DFT results

Ga₂PCl (space group R3̄m, #166) was studied in DFT (PBE), where its cell volume per atom equals 20.7 Å³ per atom.
Within DFT (PBE), Fe3Co3S8 (space group R-3m) (+3% biaxial strain in the (0001) plane, other dimensions held) (remark: doubtful) is found to have a magnetization M of 0.24 Bohr magnetons per atom.
ZnPt₃O₆ (space group Cmmm, #65) (+1% uniaxial strain along [100]) was studied in DFT (PBEsol), where its cell volume per atom equals 11.2 Å³ per atom.
Within MACE-MPA-0 (machine-learned potential), W2GeSiO8 (space group Cmm2) is found to have an incompressibility of 203 GPa.
Li₂Na₃F₅ (space group R3̄m, #166) was studied in SevenNet-l3i5 (machine-learned potential), where its cell volume per atom equals 11.1 Å³ per atom.
Sn2GeGa5 (space group P3m1) was studied in DFT (r2SCAN), where its cell volume per atom equals 24.0 Å³ per atom.
CsGeFI₂ (space group Pm, #6) was studied in PET-MAD-S 1.6 (machine-learned potential), where its cell volume per atom equals 39.7 Å³ per atom.
Within DFT (PBE), 51R-silicon carbide is found to have a calculated min. direct gap of 3.090 eV. Measurements on SiC (3C, F-43m) find a smallest direct gap of 5.8 eV (X5v-X1c critical point transition, assigned with band calculation, reflectivity).